clean (10-10) surface of AlN, recoil ejection of N from the surface, kick 50° from the outward normal at a random open azimuth to the N atom, which has 3 N-Al bonds to the surface and is outermost, 0.93 nm² cell at 0 K, one trajectory after a recoil of 10.58 eV | r2SCAN molecular dynamics | sphere-integrated magnetic moment on the N after 7.17 fs: 0.00 Bohr magnetons | sphere-integrated magnetic moment on the N after 14.41 fs: 0.20 Bohr magnetons | sphere-integrated magnetic moment on the N after 24.37 fs: 1.31 Bohr magnetons | sphere-integrated magnetic moment on the N after 34.81 fs: 1.53 Bohr magnetons | sphere-integrated magnetic moment on the N after 49.42 fs: 1.70 Bohr magnetons | sphere-integrated magnetic moment on the N after 66.58 fs: 1.78 Bohr magnetons